formula & space group & theory & remark & result \\
\hline
Mg2ZrBr6 & P3m1 & r²SCAN+rVV10 & the crystal is unstable & energy change ΔE on giving off solid Br 1.96 eV/atom \\
Hf2Br6Cl & C2/m & r²SCAN+rVV10 & the crystal is unstable & energy change ΔE on giving off solid Br 1.75 eV/atom \\
YSc2Te2Br5 & P-1 & r²SCAN+D4 & the crystal is unstable & energy change ΔE on giving off solid Br 1.45 eV/atom \\
CsSnBr3 & Pna21 & r²SCAN+rVV10 & - & energy change ΔE on giving off solid Br 1.33 eV/atom; first-stage gravimetric bromine release capacity 24.4 % \\
LuSc2Te2Br5 & P-1 & r²SCAN+D4 & the crystal is unstable & energy change ΔE on giving off solid Br 1.32 eV/atom \\